Computed values

SrIrCuZn (space group R3m, #160)
functional: optB88-vdW
formation enthalpy: -0.2 eV/atom

AlInS<sub>3</sub> (space group Cc, #9)
functional: HSE
formation enthalpy: -0.9 eV/atom

AuB (space group P-3m1, #164)
functional: r²SCAN
formation enthalpy: 0.5 eV/atom

Fe<sub>2</sub>BiSbO<sub>8</sub> (space group Immm, #71)
functional: r²SCAN+rVV10
remark: not the ground state
formation enthalpy: -1.4 eV/atom

PtPd<sub>2</sub>In<sub>3</sub> (space group P4/mmm, #123)
functional: GGA-PBEsol
formation enthalpy: -0.5 eV/atom

Ca<sub>2</sub>AlNbO<sub>6</sub> (space group I4/m, #87)
functional: GGA-PBEsol
formation enthalpy: -3.1 eV/atom

NiY<sub>2</sub>SiO<sub>6</sub> (space group R-3, #148)
functional: r²SCAN
formation enthalpy: -3.1 eV/atom

Ni<sub>4</sub>ZnAs<sub>3</sub> (space group P-6m2, #187)
functional: HSE
remark: doubtful: it includes the strain energy of another functional's geometry
formation enthalpy: -0.2 eV/atom